{"formula": "gas-phase reaction Ru(EtCp)(dmpd) + Si(OH)4 → Ru(OSi(OH)3)(EtCp) + Hdmpd", "case": "second reactant: a molecular model of a silanol, in a model with no Si-H; surface modeled: silica; Hdmpd: 2,4-dimethyl-1,3-pentadiene, dmpd: 2,4-dimethylpentadienyl", "xc": "ωB97X-D3(BJ)", "remark": "the new group bends back onto the metal, which a surface may not allow", "Ru-O distance (new bond in the first product) [Å]": 2.04, "Ru-O Mayer bond order (new bond in the first product)": 0.49, "Hirshfeld charge on the Ru in the first product [e]": 0.37}
{"formula": "gaseous RuOCl2⁻", "case": "doublet, anion of: dichlorooxoruthenium", "xc": "ωB97X-D3(BJ)", "Ru-O distance [Å]": 1.640, "Ru-Cl distance (center to ligand) [Å]": 2.290, "Cl-Ru-Cl angle [degrees]": 117, "smallest Cl-Ru-O angle [degrees]": 121, "largest Cl-Ru-O angle [degrees]": 122}
{"formula": "gaseous Ru(dmae)2", "case": "name: bis(2-dimethylaminoethoxo)ruthenium", "xc": "ωB97X-D3(BJ)", "remark": "a ground state's spin is unsure", "Ru-O distance (center to ligand) [Å]": 1.973, "Ru-N distance (center to ligand) [Å]": 2.126, "N-Ru-N angle [degrees]": 179, "smallest N-Ru-O angle [degrees]": 84, "largest N-Ru-O angle [degrees]": 96, "O-Ru-O angle [degrees]": 176}
{"formula": "gaseous Ru(OH)2⁻", "case": "quartet, anion of: dihydroxoruthenium", "xc": "ωB97X-D3(BJ)", "Ru-O distance (center to ligand) [Å]": 1.977, "O-Ru-O angle [degrees]": 178}
{"formula": "cubic Al (aluminum)", "sg": "No. 225", "case": "substitutional-interstitial Ru-O pair (Ru on the Al site), 108-site supercell", "xc": "r²SCAN", "Ru-O distance (in the most stable configuration found) [Å]": 3.37}
{"formula": "gaseous RuOBr2", "case": "name: dibromooxoruthenium", "xc": "ωB97X-D3(BJ)", "remark": "a ground state's spin is unsure", "Ru-O distance [Å]": 1.588, "Ru-Br distance (center to ligand) [Å]": 2.328, "Br-Ru-Br angle [degrees]": 111, "Br-Ru-O angle [degrees]": 125}
{"formula": "gaseous RuO2Br⁻", "case": "singlet, anion of: bromodioxoruthenium", "xc": "ωB97X-D3(BJ)", "Ru-O distance (center to ligand) [Å]": 1.667, "Ru-Br distance [Å]": 2.445, "Br-Ru-O angle [degrees]": 111, "O-Ru-O angle [degrees]": 138}
{"formula": "the gas-phase reaction RuCp2 + C6H5OH → Ru(OC6H5)Cp + CpH", "case": "second reactant: a molecular model of a phenolic hydroxyl; surface modeled: an oxidised carbon mask, or a resist", "xc": "ωB97X-D3(BJ)", "remark": "the new group bends back onto the metal, which a surface may not allow", "Ru-O distance (new bond in the first product) [Å]": 2.03, "Ru-O Mayer bond order (new bond in the first product)": 0.56, "Hirshfeld charge on the Ru in the first product [e]": 0.34}
{"formula": "gaseous Ru(acac)2", "case": "acac: acetylacetonato", "xc": "PBE0-D3(BJ)", "Ru-O distance (centre to ligand) [Å]": 1.992, "intrinsic atomic orbital charge on the central Ru [e]": 0.98, "Bader charge on the central Ru [e]": 1.27}
{"formula": "gas-phase reaction Ru(cyclo[CHCHCHCHN])(EtCp) + Si(OH)4 → Ru(OSi(OH)3)(EtCp) + cyclo[CHCHCHCHNH]", "case": "second reactant: a molecular model of a silanol, in a model with no Si-H; surface modeled: silica", "xc": "ωB97X-D3(BJ)", "remark": "the new group bends back onto the metal, which a surface may not allow", "Ru-O distance (new bond in the first product) [Å]": 2.04, "Ru-O Mayer bond order (new bond in the first product)": 0.49, "Hirshfeld charge on the Ru in the first product [e]": 0.37}
{"formula": "gaseous Ru(dmae)⁻", "case": "quintet, anion of: (2-dimethylaminoethoxo)ruthenium", "xc": "ωB97X-D3(BJ)", "Ru-O distance [Å]": 2.123, "Ru-N distance [Å]": 2.427, "N-Ru-O angle [degrees]": 77}
{"formula": "gas-phase reaction Ru(cyclo[CHCHCHCHN])(EtCp) + Si(OH)(NH2)3 → Ru(cyclo[CHCHCHCHN])(OSi(NH2)3) + EtCpH", "case": "second reactant: a molecular model of a silanol on nitride; surface modeled: silicon nitride; EtCpH: 1-ethylcyclopentadiene", "xc": "ωB97X-D3(BJ)", "remark": "the new group bends back onto the metal, which a surface may not allow", "Ru-O distance (new bond in the first product) [Å]": 1.99, "Ru-O Mayer bond order (new bond in the first product)": 0.62, "Hirshfeld charge on the Ru in the first product [e]": 0.35}